First-principles data

| Crystal | Space group | System | Functional | Remark | Result |
|---|---|---|---|---|---|
| Mg2Al2Se5 | P-3m1 | - | HSE12s | - | calculated band gap 2.27 eV |
| YAu2Ga2 | I4/mmm | neutral Au interstitial, 25-atom cell, from the pure elements | DFT (r2SCAN) | - | formation energy 1.08 eV |
| ordered Mg0.125Hg0.125Cd0.75S0.5Se0.5 | Pm | - | WC | - | calculated band gap 0.66 eV |
| Ta10CoIr | C2/m | - | DFT (r2SCAN) | - | volume 17.1 Å³ per atom |
| Ga5BAs6 | Cm | neutral Ga vacancy (site 4 of 5), 72-atom cell, from the pure elements | DFT (PBEsol) | doubtful | formation energy 2.45 eV |
| RhAu4 (110) surface | I4/m | d_slab = 13.5 Å | DFT (r2SCAN) | - | calculated band gap 0.00 eV |
| Sc2ZrGa2 (101) surface | P4/mbm | d_slab = 12.3 Å | DFT (r2SCAN) | doubtful: the cells may differ in a second way, such as a distortion that only some of them made, so their differences needn't come from the stated change | density of states within about 0.2 eV of the Fermi level 0.997 states/eV per atom |
| Li2ZrO3 | Cmmm | - | DFT (r2SCAN) | - | volume 10.7 Å³ per atom |